Simulation summary

Formula & Symmetry & Case & Theory & Remark & Surface energy γ [J/m²] \\
\hline
Y$_{6}$RuSb$_{2}$(10-10) & #189 & film 14.1 angstroms in thickness & PET-MAD-S 1.6 (machine-learned potential) & - & 0.93 \\
Ca2MgPAs & Cmc21 & (110) surface, 12.2 Å film & PET-MAD-S 1.6+D3(BJ) (machine-learned potential) & - & 1.35 \\
CeS$_{2}$(100) & #129 & film 12.0 angstroms in thickness & r²SCAN+SOC & doubtful: it includes the strain energy of another functional's geometry & 0.29 \\
CeAu4Zn2 & I4/mmm & (100) surface, 10.4 Å film & MACE-MPA-0 (machine-learned potential) & - & 1.00 \\
KNaPdSe$_{2}$(110) & #36 & film 3.6 angstroms in thickness & HISS & doubtful: it includes the strain energy of another functional's geometry & 0.59 \\
Ir$_{2}$Si(100) & #62 & film 5.3 angstroms in thickness & HSEsol & doubtful: it includes the strain energy of another functional's geometry & 2.86 \\
GaAl$_{2}$N$_{3}$(10-10) & #157 & film 9.4 angstroms in thickness & DFT (PBEsol) & - & 2.16 \\
Ir$_{3}$Zn$_{2}$(10-11) & #166 & film 7.1 angstroms in thickness & PET-OMAD-S (machine-learned potential) & - & 2.32 \\
WIr$_{3}$(111) & #221 & film 8.9 angstroms in thickness & DFT (r2SCAN) & - & 2.46 \\
Pd$_{2}$Al(101) & #139 & film 14.1 angstroms in thickness & DFT (LDA) & doubtful: it includes the strain energy of another functional's geometry & 2.08 \\
Ti2Si & I4/mcm & (100) surface, 15.2 Å film & PET-MAD-S 1.6 (machine-learned potential) & - & 2.87 \\
orthorhombic BaSiO$_{3}$(001) & - & film 18.7 angstroms in thickness & rigid-ion Morse (force field) & - & 0.53 \\
Ti$_{5}$Te(100) & #65 & film 8.1 angstroms in thickness & DFT (PBEsol) & - & 1.58 \\
Sc$_{2}$GeS(10-10) & #166 & film 6.4 angstroms in thickness & DFT (r2SCAN) & - & 1.61 \\
Rb$_{2}$Cd$_{2}$SSe$_{2}$(110) & #12 & film 12.2 angstroms in thickness & DFT (PBEsol) & - & 0.31 \\
ThRhSb(110) & #216 & film 4.7 angstroms in thickness & DFT (r2SCAN) & - & 1.12 \\
MgZr$_{3}$N$_{4}$(100) & #139 & film 9.0 angstroms in thickness & DFT (PBEsol) & - & 1.46 \\
Tl$_{2}$HgGeTe$_{4}$(001) & #121 & film 10.5 angstroms in thickness & DFT (r2SCAN) & - & 0.52 \\
Rb$_{4}$HfTe$_{4}$(110) & #121 & film 20.9 angstroms in thickness & PET-MAD-S 1.6 (machine-learned potential) & - & 0.24 \\
BaMgF4 & Cmc21 & (010) surface, 14.6 Å film & PET-MAD-S 1.6 (machine-learned potential) & - & 0.40 \\
Hf$_{5}$TaFe$_{4}$(110) & #123 & film 6.6 angstroms in thickness & DFT (r2SCAN) & doubtful & 2.14 \\
NbWGe$_{4}$(110) & #12 & film 9.3 angstroms in thickness & SCAN & doubtful: it includes the strain energy of another functional's geometry & 1.86 \\
ZrMoN(100) & #129 & film 6.4 angstroms in thickness & r²SCAN+SOC & - & 3.11 \\
LaRhPdGa$_{2}$(100) & #129 & film 8.7 angstroms in thickness & r²SCAN+SOC & - & 1.32 \\